First-principles data

| crystal | space group | case | theory | result |
|---|---|---|---|---|
| La3Ni3Ge2 | - | (001) film, about 8 Å thick (on the ordered crystal's own axes), with Y for the outermost La | DFT-PBEsol | mean nearest-neighbor separation 2.538 Å; thickness between the outermost atoms 5.335 Å; distance from a substituent to the closest unsubstituted atom of the slab 2.960 Å |
| TiV₄Cr | #12 | (010) face, 6.2 Å film | DFT-r2SCAN | mean nearest-neighbor separation 2.460 Å; film thickness (nucleus to nucleus) 4.113 Å; separation of the closest pair of atoms 2.391 Å |
| ordered In₀.₂₅Al₀.₇₅Sb | #8 | (010) face, 11.1 Å film | DFT-HSE06 | mean nearest-neighbor separation 2.676 Å; film thickness (nucleus to nucleus) 9.629 Å; separation of the closest pair of atoms 2.629 Å |
| Au₄Ag | #12 | (110) face, 6.9 Å film | DFT-r2SCAN | mean nearest-neighbor separation 2.775 Å; film thickness (nucleus to nucleus) 5.892 Å; separation of the closest pair of atoms 2.734 Å |
| NiAu | P4/nmm | (100) surface, 11.3 Å film | DFT-r2SCAN | mean nearest-neighbor separation 2.496 Å; film thickness (nucleus to nucleus) 9.999 Å; separation of the closest pair of atoms 2.340 Å |
| Ca₂LaZn₃ | #123 | (110) face, 10.2 Å film | DFT-r2SCAN | mean nearest-neighbor separation 3.054 Å; film thickness (nucleus to nucleus) 8.001 Å; separation of the closest pair of atoms 3.022 Å |
| Pd₅Au | #65 | (100) face, 7.8 Å film | DFT-r2SCAN | mean nearest-neighbor separation 2.755 Å; film thickness (nucleus to nucleus) 6.049 Å; separation of the closest pair of atoms 2.739 Å |
| Rh₃PtAl₄ | #123 | (110) face, 8.3 Å film | DFT-r2SCAN | mean nearest-neighbor separation 2.551 Å; film thickness (nucleus to nucleus) 6.479 Å; separation of the closest pair of atoms 2.470 Å |
| PtCu8 | I4/mmm | (001) surface, 5.4 Å film | DFT-r2SCAN | mean nearest-neighbor separation 2.500 Å; film thickness (nucleus to nucleus) 3.755 Å; separation of the closest pair of atoms 2.469 Å |
| GaAl₃N₃As | #156 | (11-20) face, 8.2 Å film | DFT-r2SCAN | mean nearest-neighbor separation 1.929 Å; film thickness (nucleus to nucleus) 8.418 Å; separation of the closest pair of atoms 1.778 Å |
| YHf₂N₃ | - | (11-20) thin film, about 10 Å thick (on the ordered crystal's own axes), with La for the outermost Y | DFT-PBEsol | mean nearest-neighbor separation 2.197 Å; thickness between the outermost atoms 9.000 Å; distance from a substituent to the closest unsubstituted atom of the slab 2.556 Å |
| Au₃Ag₈ | #12 | (100) face, 4.4 Å film | DFT-r2SCAN | mean nearest-neighbor separation 2.803 Å; film thickness (nucleus to nucleus) 3.500 Å; separation of the closest pair of atoms 2.761 Å |
| Ti2TaSi2 | P4/mbm | (100) surface, 10.0 Å film | DFT-r2SCAN | mean nearest-neighbor separation 2.507 Å; film thickness (nucleus to nucleus) 8.674 Å; separation of the closest pair of atoms 2.399 Å |
| Hf2ZnSi | P21/m | (100) surface, 9.9 Å film | DFT-r2SCAN | mean nearest-neighbor separation 2.582 Å; film thickness (nucleus to nucleus) 8.955 Å; separation of the closest pair of atoms 2.411 Å |
| Sc₂Ni₆B | #225 | (111) face, 8.6 Å film | DFT-r2SCAN | mean nearest-neighbor separation 2.095 Å; film thickness (nucleus to nucleus) 6.737 Å; separation of the closest pair of atoms 1.932 Å |
| TiPt₅ | - | (100) thin film, about 10 Å thick, with Ir for the outermost Pt | DFT-PBEsol | mean nearest-neighbor separation 2.642 Å; thickness between the outermost atoms 7.706 Å; distance from a substituent to the closest unsubstituted atom of the slab 2.564 Å |